[HSE06] ordered GeSe0.25S0.75 (space group P-1), Ir(Ge), ordered alloy, host site 2i (neighbors: 2 × S, 1 × Se, ⟨d⟩ = 2.48 Å): nearest-neighbour distance dNN of Ir (neighbour: S), charge +1 = 2.36 Å, Ir off-site displacement, q = +1 = 0.91 Å, nearest-neighbour distance dNN of Ir (neighbour: S), charge 0 = 2.35 Å, Ir off-site displacement, q = 0 = 0.90 Å, nearest-neighbour distance dNN of Ir (neighbour: S), charge -1 = 2.34 Å, Ir off-site displacement, q = -1 = 0.93 Å
[r2SCAN + one-dimensional multiphonon theory with HSE06 coupling] 4H-SiC, V(C)–Si(C), on a hexagonal C lattice site and a quasi-cubic C lattice site, respectively, total spin moment 0 μB in the 0 charge state and 1 μB in the -1 charge state (remark: such values missed their lab check badly, and real capture can be far faster): electron capture cross section by direct multiphonon emission at 300 K for the defect in charge state 0 = 2.7e-16 cm²
[PBE0-D3(BJ)/SMD//B3LYP-D4 with no outer waters and a literature proton hydration energy] equilibrium [Ba(C2HO4)(H2O)7]⁺ + H2O ⇌ [Ba(C2O4)(H2O)8] + H⁺ in aqueous solution, ligand, in any protonation state: oxalate (remark: the same calculation in ωB97M-V/SMD missed its lab check; the method's mean absolute error on like measurements is 4.1 log units): −log Ka at 25 °C = 9.2
[r2SCAN+rVV10] parallel bilayer of CdI2-type ZnCl2 on GaS in AbbA BcA stacking, stacking sequence read from the bottom up, capital letters denote anions, lattice-matched by strain (remark: not checked against measurements): d_int (distance between the layers' facing atomic planes) = 3.168 Å, electrostatic potential jump from the vacuum below to the vacuum above = 75.5 mV, interlayer breathing mode of rigid layers = 33.2 cm⁻¹, bottom-to-top interlayer electron transfer Δn = -1.78 ×10¹² cm⁻²